DFT results

DFT-PBE gives CoZr2P (P2_1/m, No. 11) a DOS within ~0.2 eV of E_F of 0.836 states/eV per atom.
PBE+D3 gives CaSbAsO6 (P312, No. 149) an average volume per atom of 13.1 Å^3/atom.
vdW-DF-C09 predicts that a 2D form of In2SeS (P3m1, No. 156) (4 monolayers) (remark: doubtful) has a valence band maximum below the vacuum level of 5.51 eV.
DFT-r2SCAN gives a neutral Si monovacancy (site 6 of 7) in SnGe4Si7 (P1, No. 1) (vs. pure elements, 24 atoms/cell) a formation enthalpy of 1.98 eV.
DFT-r2SCAN predicts that a neutral Ru-on-Ta antisite defect in Ru2TaScSi2 (Pmn2_1, No. 31) (vs. pure elements, 24 atoms/cell) (remark: doubtful: it includes the strain energy of another functional's geometry) has a formation enthalpy of 0.92 eV.
MACE-MPA-0 (machine-learned potential) predicts that substitutional In on the Sn site in SnCoTh (P-62m, No. 189) (sublattice concentration 1/9) has a substitution energy E_sub of 0.49 eV.
PBE0@PBE gives β-TaNO(001) surface (P2_1/c, No. 14) (slab thickness = 10.2 Å) an electron affinity χ of 4.27 eV.
r2SCAN+D3(BJ)-ATM predicts that Sc5N4P (R-3m) has a DOS within ~0.4 eV of E_F of 0.153 states/eV per atom.